non-crystalline In–Ga–Zn oxide with [In]:[Ga]:[Zn] = 1:2:1, O atom (neighbours Ga at 1.89 Å (which has 4 O), In at 2.20 Å (5 O), In at 2.24 Å (5 O); 2.34 Å from the defect) at an O vacancy (charge +1; the missing O was bonded to 3 In; nearest metals In at 2.0 Å, In at 2.2 Å, In at 2.8 Å, Ga at 3.3 Å and Ga at 3.9 Å) by HSE06 on r2SCAN geometries (remark: a learned potential made the glass; this form is never the stable one in HSE06) -> net s spin on the atom (in its PAW sphere) 0.009 electrons, net p spin on the atom (in its PAW sphere) 0.048 electrons
a-InGaZnO4 (cooling rate 3 K/ps), In atom (neighbours O at 2.10, 2.15, 2.15, 2.15, 2.21 and 2.52 Å; nearest metal Zn at 2.92 Å; 3.08 Å from the defect) at interstitial H (charge 0; as H on metal; nearest metals Zn at 1.8 Å, Zn at 2.1 Å, In at 2.6 Å, Zn at 2.8 Å and In at 3.1 Å) by LAK on r2SCAN geometries (remark: a learned potential made the glass; the structure isn't a minimum in HSE06; this form is never the stable one in HSE06) -> net s spin on the atom (in its PAW sphere) -0.001 electrons, net p spin on the atom (in its PAW sphere) -0.001 electrons, net d spin on the atom (in its PAW sphere) 0.000 electrons
a-In-Ga-O (cation ratio In:Ga = 1:2), O atom (neighbours Ga at 1.83 Å (which has 4 O), In at 2.09 Å (5 O), In at 2.23 Å (6 O); 2.51 Å from the defect) at an O vacancy holding two H (charge +1; as H2; the missing O was bonded to 4 Ga; nearest metals Ga at 1.9 Å, Ga at 2.2 Å, Ga at 2.3 Å, Ga at 2.3 Å and Ga at 3.3 Å) by HSE06 on r2SCAN geometries (remark: a learned potential made the glass; this form is never the stable one in HSE06) -> net s spin on the atom (in its PAW sphere) 0.006 electrons, net p spin on the atom (in its PAW sphere) 0.038 electrons
non-crystalline In–Ga–Zn oxide with [In]:[Ga]:[Zn] = 2:1:1, In atom (neighbours O at 2.13, 2.16, 2.17, 2.17 and 2.26 Å; nearest metal Zn at 2.91 Å; 2.03 Å from the defect) at an O vacancy (charge +1; the missing O was bonded to 1 In and 2 Ga; nearest metals Ga at 1.8 Å, In at 2.0 Å, Ga at 2.2 Å, Zn at 3.4 Å and In at 3.6 Å) by HSE06 on r2SCAN geometries (remark: a learned potential made the glass; this form is never the stable one in HSE06) -> net s spin on the atom (in its PAW sphere) 0.031 electrons, net p spin on the atom (in its PAW sphere) 0.028 electrons, net d spin on the atom (in its PAW sphere) 0.011 electrons
non-crystalline In–Ga–Zn oxide with [In]:[Ga]:[Zn] = 1:1:2, O atom (neighbours Ga at 1.84 Å (which has 4 O), Zn at 1.92 Å (4 O), Zn at 1.94 Å (4 O); H at 2.15 Å; 2.15 Å from the defect) at interstitial H (charge 0; as H on metal; nearest metals Zn at 1.7 Å, Ga at 2.0 Å, Zn at 2.3 Å, Ga at 2.5 Å and Ga at 3.4 Å) by r²SCAN (remark: a learned potential made the glass; the structure isn't a minimum in HSE06; this form is never the stable one in HSE06) -> net s spin on the atom (in its PAW sphere) 0.007 electrons, net p spin on the atom (in its PAW sphere) 0.188 electrons
non-crystalline In–Ga–Zn oxide with [In]:[Ga]:[Zn] = 2:1:2, In atom (neighbours O at 2.04, 2.14, 2.14, 2.27 and 2.29 Å; nearest metal In at 3.28 Å; 2.6 Å from the defect) at an O vacancy (charge +1; the missing O was bonded to 2 In, 1 Ga and 1 Zn; nearest metals Zn at 1.9 Å, In at 2.2 Å, Ga at 2.4 Å, In at 2.6 Å and Zn at 3.1 Å) by r²SCAN (remark: a learned potential made the glass; it may ionize in a larger cell; this form is never the stable one in HSE06) -> net s spin on the atom (in its PAW sphere) 0.008 electrons, net p spin on the atom (in its PAW sphere) 0.003 electrons, net d spin on the atom (in its PAW sphere) 0.001 electrons
a-In-Ga-O (cation ratio In:Ga = 1:1), Ga atom (neighbours O at 1.85, 1.85, 1.93 and 1.96 Å; nearest metal In at 3.05 Å; 1.97 Å from the defect) at an O vacancy holding one H (charge 0; as H on metal; the missing O was bonded to 1 In and 2 Ga; nearest metals In at 1.6 Å, Ga at 2.0 Å, Ga at 2.7 Å, Ga at 3.5 Å and In at 3.7 Å) by HSE06 on r2SCAN geometries (remark: a learned potential made the glass; this form is never the stable one in HSE06) -> net s spin on the atom (in its PAW sphere) 0.007 electrons, net p spin on the atom (in its PAW sphere) 0.021 electrons, net d spin on the atom (in its PAW sphere) 0.012 electrons
a-In-Ga-O (cation ratio In:Ga = 3:1), Ga atom (neighbours O at 1.85, 1.86 and 1.92 Å; nearest metal In at 3.16 Å; 1.8 Å from the defect) with the most spin in its sphere at an O vacancy (charge +1; the missing O was bonded to 2 In and 1 Ga; nearest metals Ga at 1.8 Å, In at 2.5 Å, In at 2.6 Å, Ga at 2.9 Å and In at 3.6 Å) by r²SCAN (remark: a learned potential made the glass; it may ionize in a larger cell; this form is never the stable one in HSE06) -> net s spin on the atom (in its PAW sphere) 0.114 electrons, net p spin on the atom (in its PAW sphere) 0.109 electrons, net d spin on the atom (in its PAW sphere) 0.001 electrons
non-crystalline In–Ga–Zn oxide with [In]:[Ga]:[Zn] = 3:1:2, Zn atom (neighbours O at 1.90, 1.97 and 1.99 Å; nearest metal Ga at 2.68 Å; 1.96 Å from the defect) at an O vacancy (charge +1; the missing O was bonded to 1 In, 1 Ga and 2 Zn; nearest metals Ga at 1.9 Å, Zn at 2.0 Å, Zn at 2.4 Å, In at 2.6 Å and In at 3.4 Å) by r²SCAN (remark: a learned potential made the glass; this form is never the stable one in HSE06) -> net s spin on the atom (in its PAW sphere) 0.039 electrons, net p spin on the atom (in its PAW sphere) 0.051 electrons, net d spin on the atom (in its PAW sphere) 0.014 electrons
a-In-Ga-O (cation ratio In:Ga = 1:5), H atom (neighbours Ga at 1.68 Å (which has 4 O), In at 2.00 Å (5 O); nearest O at 2.52 and 2.54 Å; H at 2.20 Å) at an O vacancy holding two H (charge +1; as two H on metals; the missing O was bonded to 1 In and 3 Ga; nearest metals Ga at 2.1 Å, Ga at 2.3 Å, In at 2.3 Å, Ga at 2.9 Å and In at 3.6 Å) by LAK on r2SCAN geometries (remark: a learned potential made the glass; the structure isn't a minimum in HSE06; this form is never the stable one in HSE06) -> net s spin on the atom (in its PAW sphere) 0.019 electrons
a-Ga-Zn-O (cation ratio Ga:Zn = 1:1), Zn atom (neighbours O at 1.91, 1.91 and 1.93 Å; nearest metal Zn at 2.91 Å; 2.23 Å from the defect) at an O vacancy (charge +1; the missing O was bonded to 2 Ga and 1 Zn; nearest metals Ga at 1.8 Å, Zn at 2.2 Å, Ga at 2.9 Å, Zn at 2.9 Å and Ga at 3.2 Å) by r²SCAN (remark: a learned potential made the glass; this form is never the stable one in HSE06) -> net s spin on the atom (in its PAW sphere) 0.007 electrons, net p spin on the atom (in its PAW sphere) 0.012 electrons, net d spin on the atom (in its PAW sphere) 0.011 electrons
non-crystalline In–Ga–Zn oxide with [In]:[Ga]:[Zn] = 4:1:1, In atom (neighbours O at 2.07, 2.11, 2.16, 2.20 and 2.46 Å; nearest metal In at 3.05 Å; 2.33 Å from the defect) at an O vacancy (charge +1; the missing O was bonded to 4 In; nearest metals In at 2.2 Å, In at 2.3 Å, In at 2.5 Å, In at 2.7 Å and Ga at 3.3 Å) by LAK on r2SCAN geometries (remark: a learned potential made the glass; it may ionize in a larger cell; this form is never the stable one in HSE06) -> net s spin on the atom (in its PAW sphere) 0.045 electrons, net p spin on the atom (in its PAW sphere) 0.032 electrons, net d spin on the atom (in its PAW sphere) 0.007 electrons
amorphous Ga-Zn oxide (Ga:Zn = 2:1), Ga atom (neighbours O at 1.82, 1.83, 1.86 and 1.93 Å; nearest metal Ga at 3.03 Å; 4.93 Å from the defect) at an O vacancy (charge +1; the missing O was bonded to 2 Ga and 1 Zn; nearest metals Ga at 1.9 Å, Zn at 2.0 Å, Ga at 2.2 Å, Ga at 3.2 Å and Ga at 3.5 Å) by HSE06 on r2SCAN geometries (remark: a learned potential made the glass; this form is never the stable one in HSE06) -> net s spin on the atom (in its PAW sphere) 0.002 electrons, net p spin on the atom (in its PAW sphere) 0.002 electrons, net d spin on the atom (in its PAW sphere) 0.001 electrons
non-crystalline In–Ga–Zn oxide with [In]:[Ga]:[Zn] = 1:3:2, In atom (neighbours O at 2.10, 2.14, 2.15, 2.18 and 2.19 Å; nearest metal Ga at 3.01 Å; 2.41 Å from the defect) at an O vacancy (charge +1; the missing O was bonded to 3 In and 1 Ga; nearest metals Ga at 1.8 Å, In at 2.4 Å, In at 2.5 Å, In at 2.6 Å and Zn at 3.0 Å) by HSE06 on r2SCAN geometries (remark: a learned potential made the glass; this form is never the stable one in HSE06) -> net s spin on the atom (in its PAW sphere) 0.010 electrons, net p spin on the atom (in its PAW sphere) 0.007 electrons, net d spin on the atom (in its PAW sphere) 0.003 electrons
amorphous In-Zn oxide (In:Zn = 1:2), In atom (neighbours O at 2.05, 2.07, 2.08 and 2.30 Å; nearest metal Zn at 2.86 Å; 2.09 Å from the defect) at an O vacancy (charge +1; the missing O was bonded to 2 In and 1 Zn; nearest metals Zn at 1.7 Å, In at 2.1 Å, In at 2.1 Å, Zn at 2.9 Å and Zn at 3.2 Å) by r²SCAN (remark: a learned potential made the glass; this form is never the stable one in HSE06) -> net s spin on the atom (in its PAW sphere) 0.022 electrons, net p spin on the atom (in its PAW sphere) 0.032 electrons, net d spin on the atom (in its PAW sphere) 0.011 electrons
amorphous In-Ga-Zn oxide (In:Ga:Zn = 4:2:3), O atom (neighbours Ga at 1.92 Å (which has 3 O), Ga at 2.02 Å (5 O), In at 2.19 Å (6 O), In at 2.22 Å (6 O); 2.96 Å from the defect) at an O vacancy (charge +1; the missing O was bonded to 1 In, 1 Ga and 1 Zn; nearest metals Ga at 1.7 Å, Zn at 1.9 Å, In at 2.1 Å, In at 3.2 Å and Ga at 3.3 Å) by r²SCAN (remark: a learned potential made the glass; this form is never the stable one in HSE06) -> net s spin on the atom (in its PAW sphere) 0.004 electrons, net p spin on the atom (in its PAW sphere) 0.033 electrons
amorphous In-Ga-Zn oxide (In:Ga:Zn = 3:1:1), O atom (neighbours Zn at 2.02 Å (which has 4 O), In at 2.10 Å (5 O), In at 2.32 Å (6 O), In at 2.57 Å (7 O); 2.91 Å from the defect) at an O vacancy (charge +1; the missing O was bonded to 2 In and 1 Ga; nearest metals Ga at 1.9 Å, In at 2.2 Å, In at 2.6 Å, In at 3.5 Å and In at 3.7 Å) by r²SCAN (remark: a learned potential made the glass; it may ionize in a larger cell; this form is never the stable one in HSE06) -> net s spin on the atom (in its PAW sphere) 0.006 electrons, net p spin on the atom (in its PAW sphere) 0.032 electrons
non-crystalline In–Ga–Zn oxide with [In]:[Ga]:[Zn] = 2:3:1, In atom (neighbours O at 2.09, 2.16 and 2.17 Å; nearest metal Zn at 3.15 Å; 2.15 Å from the defect) with the most spin in its sphere at an O vacancy holding one H (charge 0; as H on metal; the missing O was bonded to 2 Ga and 1 Zn; nearest metals Zn at 2.1 Å, In at 2.1 Å, In at 2.5 Å, Ga at 3.2 Å and Ga at 3.6 Å) by r²SCAN (remark: a learned potential made the glass; this form is never the stable one in HSE06) -> net s spin on the atom (in its PAW sphere) 0.183 electrons, net p spin on the atom (in its PAW sphere) 0.084 electrons, net d spin on the atom (in its PAW sphere) -0.004 electrons
non-crystalline In–Ga–Zn oxide with [In]:[Ga]:[Zn] = 1:3:6, Zn atom (neighbours O at 1.93, 2.04 and 2.08 Å; H at 1.82 Å; nearest metal Zn at 2.84 Å; 1.69 Å from the defect) at an O vacancy holding one H (charge 0; as H on metal; the missing O was bonded to 1 In, 1 Ga and 2 Zn; nearest metals Zn at 1.7 Å, Zn at 1.9 Å, Ga at 2.2 Å, In at 2.3 Å and Zn at 2.8 Å) by LAK on r2SCAN geometries (remark: a learned potential made the glass; it may ionize in a larger cell; this form is never the stable one in HSE06) -> net s spin on the atom (in its PAW sphere) 0.032 electrons, net p spin on the atom (in its PAW sphere) 0.030 electrons, net d spin on the atom (in its PAW sphere) 0.014 electrons
non-crystalline In–Ga–Zn oxide with [In]:[Ga]:[Zn] = 1:1:4, In atom (neighbours O at 2.07, 2.10, 2.10, 2.24 and 2.33 Å; nearest metal Zn at 3.06 Å; 4.61 Å from the defect) at an O vacancy (charge +1; the missing O was bonded to 2 Ga and 1 Zn; nearest metals Ga at 1.6 Å, Zn at 1.8 Å, Ga at 2.0 Å, Ga at 3.3 Å and Ga at 3.4 Å) by LAK on r2SCAN geometries (remark: a learned potential made the glass; it may ionize in a larger cell; this form is never the stable one in HSE06) -> net s spin on the atom (in its PAW sphere) 0.010 electrons, net p spin on the atom (in its PAW sphere) 0.005 electrons, net d spin on the atom (in its PAW sphere) 0.000 electrons
a-In-Zn-O (cation ratio In:Zn = 1:1), In atom (neighbours O at 2.06, 2.09, 2.09, 2.15 and 2.20 Å; nearest metal Zn at 3.01 Å; 4.21 Å from the defect) at interstitial H (charge 0; as H on metal; nearest metals Zn at 1.7 Å, In at 2.2 Å, Zn at 2.3 Å, In at 2.6 Å and Zn at 2.9 Å) by r²SCAN (remark: a learned potential made the glass; the structure isn't a minimum in HSE06; this form is never the stable one in HSE06) -> net s spin on the atom (in its PAW sphere) -0.001 electrons, net p spin on the atom (in its PAW sphere) 0.000 electrons, net d spin on the atom (in its PAW sphere) 0.002 electrons
a-Ga-Zn-O (cation ratio Ga:Zn = 1:5), H atom (neighbours Zn at 1.60 Å (which has 3 O), Zn at 1.70 Å (3 O); nearest O at 2.72 and 2.73 Å) at an O vacancy holding one H (charge 0; as H on metal; the missing O was bonded to 4 Zn; nearest metals Zn at 1.7 Å, Zn at 2.1 Å, Zn at 2.2 Å, Zn at 2.7 Å and Ga at 3.2 Å) by r²SCAN (remark: a learned potential made the glass; it may ionize in a larger cell; this form is never the stable one in HSE06) -> net s spin on the atom (in its PAW sphere) 0.015 electrons
non-crystalline In–Ga–Zn oxide with [In]:[Ga]:[Zn] = 1:4:1, O atom (neighbours Ga at 1.87 Å (which has 4 O), Ga at 1.91 Å (4 O), Ga at 1.95 Å (4 O); 2.6 Å from the defect) at an O vacancy (charge +1; the missing O was bonded to 3 Ga; nearest metals Ga at 1.7 Å, Ga at 2.0 Å, Ga at 2.1 Å, Ga at 2.8 Å and Ga at 3.4 Å) by HSE06 on r2SCAN geometries (remark: a learned potential made the glass; this form is never the stable one in HSE06) -> net s spin on the atom (in its PAW sphere) 0.005 electrons, net p spin on the atom (in its PAW sphere) 0.036 electrons
non-crystalline In–Ga–Zn oxide with [In]:[Ga]:[Zn] = 5:1:3, In atom (neighbours O at 2.11, 2.11, 2.18, 2.22, 2.24 and 2.28 Å; nearest metal Zn at 3.13 Å; 4.56 Å from the defect) at interstitial H (charge 0; as H on metal; nearest metals Zn at 1.8 Å, In at 2.0 Å, In at 2.7 Å, Zn at 2.9 Å and Zn at 3.6 Å) by r²SCAN (remark: a learned potential made the glass; the structure isn't a minimum in HSE06; this form is never the stable one in HSE06) -> net s spin on the atom (in its PAW sphere) -0.001 electrons, net p spin on the atom (in its PAW sphere) 0.001 electrons, net d spin on the atom (in its PAW sphere) 0.003 electrons